| Compound | Space group | Case | Method | Result |
|---|---|---|---|---|
| RbAlO2 (rubidium aluminate) | Pna2_1 | - | DFT (PBE) | distance from Rb to its farthest first-shell neighbor 3.179 Å |
| RbKCu2O4 | Amm2 | -0.8% biaxial strain in the (001) plane | DFT (PBEsol) | distance from Rb to its farthest first-shell neighbor 2.863 Å; perpendicular strain ε_⊥ along the (001) normal 0.618 % |
| RbPbI2Br | Pmmm | at 8 GPa | DFT (LDA) | distance from Rb to its farthest first-shell neighbor 3.979 Å; volumetric change -21.24 % |
| RbAuO2 | Cmcm | +2.4% biaxial strain in the (001) plane | DFT (PBEsol) | distance from Rb to its farthest first-shell neighbor 3.042 Å; perpendicular strain ε_⊥ along the (001) normal -0.572 % |
| Rb2CaHfSe4 | C2/m | +1.2% uniaxial strain along [100] | DFT (PBEsol) | distance from Rb to its farthest first-shell neighbor 3.425 Å; mean strain normal to the load axis -0.300 % |
| Rb2NiTe2 | Immm | -2% uniaxial strain along [010] | DFT (PBE) | distance from Rb to its farthest first-shell neighbor 4.604 Å; mean strain normal to the load axis 0.441 % |
| Rb2Sn2Cl3I3 | Pmmm | at 2 GPa | DFT (PBE) | distance from Rb to its farthest first-shell neighbor 4.856 Å; volumetric change -8.568 % |
| stage-1 rubidium graphite | - | at 16 GPa | DFT (r2SCAN) | distance from Rb to its farthest first-shell neighbor 2.859 Å; volumetric change -16.62 % |